Task: estimate the r2SCAN result for manganese disilicide (Cmce, #64).
Answer: modulus of rigidity 111 GPa and Young modulus 266 GPa

Q: What does PBEsol give for Mo2NZn (P6_3/mmc, #194)?
A: The modulus of rigidity is 86 GPa and the Young modulus is 229 GPa.

Task: estimate the r2SCAN result for C4NaY7 (P-6m2, #187).
Answer: modulus of rigidity 23 GPa and Young modulus 59 GPa

Task: estimate the r2SCAN result for Zr6Pd2Hg (I4/mmm).
Answer: modulus of rigidity 46 GPa and Young modulus 124 GPa

Task: estimate the r2SCAN result for Ba3MgO8Si2 (P-3m1, #164).
Answer: modulus of rigidity 55 GPa and Young modulus 141 GPa

Q: What does r2SCAN give for Be2O8Te3 (C2/c, #15)?
A: The modulus of rigidity is 22 GPa and the Young modulus is 54 GPa.

Task: estimate the r2SCAN result for AgGa2LiO4 (P-3m1, #164).
Answer: modulus of rigidity 55 GPa and Young modulus 148 GPa

Task: estimate the r2SCAN result for Mg2P2Sr (P-3m1, #164).
Answer: modulus of rigidity 45 GPa and Young modulus 107 GPa

Task: estimate the r2SCAN result for C3Sc2V2 (C2/m, #12).
Answer: modulus of rigidity 100 GPa and Young modulus 250 GPa

Task: estimate the r2SCAN+rVV10 result for As16Bi31ClS31Tc (Pm, #6).
Answer: modulus of rigidity 22 GPa and Young modulus 55 GPa

Q: What does r2SCAN+U+rVV10 give for copper sulphate (Pnma, #62)?
A: The modulus of rigidity is 36 GPa and the Young modulus is 94 GPa.

Q: What does r2SCAN give for IrO6Sc2 (P4_2/mnm, #136)?
A: The modulus of rigidity is 77 GPa and the Young modulus is 205 GPa.